[PBEsol on HSE06 geometries] β-Ga2O3 [C2/m], N on O's site next to a vacancy of O, charge +2, spin 1/2, on the O site with 4 Ga at a mean 2.01 Å and the O site with 3 Ga at a mean 1.87 Å, about C1 symmetry: summed spin population Σρ(Ga) = 0.00 electrons, summed spin population Σρ(N) = 0.79 electrons, summed spin population Σρ(O) = 0.21 electrons
[HSE06-D3(BJ)//r2SCAN+rVV10] amorphous Al2O3 film surface with an areal OH density of 7.2/nm², reaction O-H* + MoCp2H2 → O-MoH2(C5H5)* + CpH (MoCp2H2 = bis(cyclopentadienyl)dihydridomolybdenum) at a full inhibitor layer of acetylacetone (enol) (bound by Hacac + OH* → C5H7O2* + H2O; 3.6 per nm²), less one molecule per cell,, 1.11 nm² cell (remark: not checked against measurements; one patch of a glass that a learned potential made; the separated products may be too high; the slab has a lower form): overall energy change of reaction from isolated reactants to isolated products = 1.48 eV
[r²SCAN] CoSi [P213], free-standing 1.08 nm diameter [100] nanowire, 38 atoms per repeat, as Co19Si19 (remark: this method missed its lab check on elements' work functions; magnetic here, unlike the bulk, perhaps spuriously): work function Φ = 4.68 eV
[optB88-vdW//r2SCAN+rVV10] amorphous TiO2 film surface with an areal OH density of 4.1/nm², reaction O-H* + Hf(NMe2)4 → O-Hf(NMe2)3* + HNMe2 (Hf(NMe2)4 = tetrakis(dimethylamido)hafnium) at a full inhibitor layer of 3-hexyne (bound by hexyne + H* → C6H11*; 2.7 per nm²), less one molecule per cell,, 1.46 nm² cell (remark: not checked against measurements; one patch of a glass that a learned potential made; the top may be a constrained point on the way into the layer): energy of the transition state with respect to the separated reactants = -0.68 eV, ΔE‡ shift of the TS level by the inhibitor (inhibited − uninhibited, best site on each) = 1.49 eV
[LAK on r2SCAN geometries] a-InGaZnO4 model prepared by cooling at 3 K/ps, H atom (neighbours In at 1.73 Å (which has 4 O); nearest O at 2.50 and 2.82 Å) at an O vacancy holding two H (charge 0; as two H on metals; the missing O was bonded to 1 In, 1 Ga and 1 Zn; nearest metals Zn at 2.1 Å, In at 2.1 Å, Zn at 2.7 Å, Ga at 3.0 Å and Ga at 3.1 Å) (remark: such values missed their lab check, which had only other elements; a learned potential made the glass): C_Q (e²qQ/h) of ²H = 0.062 MHz, electric field gradient asymmetry parameter = 0.02
[scalar-relativistic r2SCAN] single gas-phase pair of neutral Ni and Cs atoms, lowest electronic state found, the interaction energy over the bare nuclei's repulsion (remark: not checked against measurements): V(r)/[Z₁Z₂e²/(4πε₀r)] at a separation of 2.2 Å = -7.01e-05
[r2SCAN+rVV10] β-Si3N4(0001) with 6.0 NH2 and 6.0 NH per nm², O atom (in C5MoO5; bonded to C; 2.7 Å above the adsorbate-free surface's top heavy atom; one of 4 alike) of the adsorbed product of the step Mo(CO)6 → Mo(CO)5* + CO, coverage 0.67 per nm² (remark: the product may have lower forms): O–C bond length = 1.15 Å
[HSE] InAs, F_As center (remark: this charge state isn't settled): shortest F–In bond length, q = +2 = 2.25 Å, distance of the F atom from the lattice site, charge +2 = 0.77 Å
[ωB97X-D3(BJ)] the gas-phase ligand exchange WOF4 + BH3 → WH(O)F3 + BH2F: length of the first reactant's tungsten–fluorine bond undergoing reaction = 1.85 Å, BO_Mayer(W–F) of the reacting bond in reactant 1 = 1.02, first reactant's Hirshfeld charge on tungsten = 1.01 e, length of the reacting B–H bond in the second reactant = 1.20 Å, Mayer bond index for the B-H bond that reacts in the second reactant = 0.98, q_Hirshfeld(B) in reactant 2 = 0.18 e
[HSE06 on r2SCAN geometries] Ge [Fd-3m, #227], Ge-site As impurity at the 30-degree Shockley partial dislocation, Burgers vector 1/6⟨112⟩, line along ⟨110⟩, glide plane (111), core structure: glide set, with its core atoms paired along the line, one defect per 16.1 Å of line (remark: the same calculation in r2SCAN missed its lab check in Si; an electronic state is unsure): dislocation binding energy for a Fermi level 0.11 eV above the valence band maximum, positive if attractive = 0.18 eV, dislocation binding energy for a Fermi level 0.61 eV above the valence band maximum, positive if attractive = 0.22 eV
[ωB97M-V//ωB97X-D3(BJ)] gas-phase dissociative electron attachment e⁻ + InMe(PH3) → In(PH3) + CH3⁻ (remark: not checked against measurements): 0 K thermochemical limit for the reaction = 2.28 eV
[r2SCAN+rVV10] one Mo atom on free-standing monolayer 1H-WS2 with two neighbouring S vacancies in the upper face, at the transition state for passing through: E_def(sheet) = 6.18 eV